Q: What does r²SCAN + Kubo-Greenwood on PBEsol geometries give for randomly placed Zr atoms on Ti sites in TiSi2 (space group Fddd) (11.9 per 100 lattice sites, or 36% of the Ti sites, atoms at rest, averaged over directions) (remark: the extrapolation to zero broadening is over 20% unsure; may be somewhat high, as the method gives the perfect crystal a resistivity too)?
A: The ρ_res is 4.4 μΩ·cm and the residual resistivity per unit defect concentration is 0.37 μΩ cm per % of sites.

Q: What does PBEsol + Kubo-Greenwood give for vanadium atoms randomly occupying nickel lattice sites in NiSi (nickel monosilicide) (space group Pnma, no. 62) (3.1 per 100 lattice sites, or 6% of the Ni sites, begun with parallel moments, atoms at rest, averaged over directions, two spin channels in parallel) (remark: spin mixing could raise it)?
A: The ρ_res is 93.5 μΩ·cm and the residual resistivity per unit defect concentration is 30 μΩ cm per % of sites.

Task: estimate the r²SCAN + Kubo-Greenwood on PBEsol geometries result for randomly placed Pd atoms on Co sites in CoSi2 (space group Fm-3m) (2.9 per 100 lattice sites, or 9% of the Co sites, atoms at rest, averaged over directions) (remark: the extrapolation to zero broadening is over 20% unsure).
Answer: ρ_res 7.6 μΩ·cm and residual resistivity per unit defect concentration 2.6 μΩ cm per % of sites

Q: What does LDA + Kubo-Greenwood on PBEsol geometries give for a random distribution of Cu on the Si sublattice of NiSi2 (nickel disilicide) (space group Fm-3m, no. 225) (5.8 per 100 lattice sites, or 9% of the Si sites, atoms at rest, averaged over directions) (remark: over 15% unsure, as the sampled cells differ)?
A: The ρ_res is 34.7 μΩ·cm and the residual resistivity per unit defect concentration is 6.0 μΩ cm per % of sites.

Q: What does LDA + Kubo-Greenwood on PBEsol geometries give for a random distribution of Ag on the W sublattice of W (tungsten) (space group Im-3m, no. 229) (3.0 per 100 lattice sites, atoms at rest, averaged over directions) (remark: spin-orbit coupling, which is left out, would probably raise it)?
A: The ρ_res is 23.6 μΩ·cm and the residual resistivity per unit defect concentration is 7.9 μΩ cm per % of sites.

Q: What does r²SCAN + Kubo-Greenwood on PBEsol geometries give for a random distribution of Br on the Mo sublattice of Mo (molybdenum) (space group Im-3m, no. 229) (6.0 per 100 lattice sites, atoms at rest, averaged over directions)?
A: The ρ_res is 51.9 μΩ·cm and the residual resistivity per unit defect concentration is 8.7 μΩ cm per % of sites.

Q: What does PBEsol + Kubo-Greenwood give for a random distribution of Ag on the Ru sublattice of Ru (ruthenium metal) (space group P63/mmc, no. 194) (6.2 per 100 lattice sites, atoms at rest, averaged over directions)?
A: The ρ_res is 25.2 μΩ·cm and the residual resistivity per unit defect concentration is 4.0 μΩ cm per % of sites.

Task: estimate the r²SCAN + Kubo-Greenwood on PBEsol geometries result for amorphous Ru48W12N40 (a-Ru48W12N40) (melt-quenched, atoms at rest) (remark: this method missed its lab check on glasses; a learned potential made the glass).
Answer: electrical resistivity in the T → 0 limit 205 μΩ·cm

Task: estimate the r²SCAN + Kubo-Greenwood on PBEsol geometries result for randomly placed Ga atoms on Cu sites in Cu (space group Fm-3m) (12.0 per 100 lattice sites, atoms at rest, averaged over directions).
Answer: ρ_res 9.2 μΩ·cm and residual resistivity per unit defect concentration 0.77 μΩ cm per % of sites

Task: estimate the LDA + Kubo-Greenwood on PBEsol geometries result for amorphous Ti72Si18C10 (a-Ti72Si18C10) (melt-quenched, atoms at rest) (remark: the same calculation in r2SCAN missed its lab check on glasses; a learned potential made the glass).
Answer: electrical resistivity in the T → 0 limit 183 μΩ·cm